Computed values

Formula & Case & Functional & Remark & Schottky barrier for electrons Φ$_{Bn}$ (P away from the contact) [eV] & Electron barrier height for polarization directed toward the interface [eV] & Hole barrier height for polarization directed away from the interface [eV] & Hole injection barrier at the electrode to which the polarization points [eV] \\
\hline
zero-bias MIM junction of FE Hf$_{0.5}$Zr$_{0.5}$O$_{2}$(001) (Pca2_1) with Mo(110) on both sides & 6 cation planes thick, ordered alloy, bcc Mo strained to fit the film, abrupt single-domain model, polarization counted from cubic fluorite & RPBE on r2SCAN+rVV10 geometries & the same calculation in HSE06 missed its lab check; the film is so thin that its interfaces distort its middle & 1.38 & 1.24 & 2.80 & 2.93 \\
a shorted capacitor of polar (Pca21) Hf0.5Zr0.5O2 (001) between W(110) electrodes & 6 cation planes thick, ordered alloy, bcc W strained to fit the film, abrupt single-domain model, polarization counted from cubic fluorite & PBEsol on r2SCAN+rVV10 geometries & the same calculation in HSE06 missed its lab check; the film is so thin that its interfaces distort its middle & 1.34 & 1.56 & 2.74 & 2.52 \\
zero-bias MIM junction of FE Hf$_{0.5}$Zr$_{0.5}$O$_{2}$(111) (Pca2_1) with Ru(0001) on both sides & 6 cation planes thick, ordered alloy, hcp Ru strained to fit the film, abrupt single-domain model, polarization counted from cubic fluorite, with 1/2 O removed and 1/2 N added for each outermost cation at its top interface, polarized away from the top interface & PBEsol on r2SCAN+rVV10 geometries & the same calculation in HSE06 missed its lab check & 1.44 & 1.76 & 2.58 & 2.26 \\
wurtzite Al$_{0.67}$Sc$_{0.33}$N(0001) thin-film capacitor with its top and bottom Pt(111) electrodes shorted together & 8 cation planes thick, ordered alloy with zigzag chains of the rarer cation, fcc Pt strained to fit the film, single domain, with 1 N added for each outermost cation at its top interface, polarized toward the top interface & TASK on r2SCAN+rVV10 geometries & the same calculation in HSE06 missed its lab check & 2.24 & 2.20 & 1.64 & 1.68 \\
MFM capacitor at V = 0 (film: Pca21 Hf$_{0.5}$Zr$_{0.5}$O$_{2}$ (001), both electrodes: TiN (111) with Ti termination) & 10 cation planes thick, ordered alloy, rock-salt TiN strained to fit the film, abrupt single-domain model, polarization counted from cubic fluorite & HSE06 band edges on the r2SCAN+rVV10 line-up & this method missed its lab check; the film became distorted at an interface & 1.27 & 0.91 & 4.48 & 4.84 \\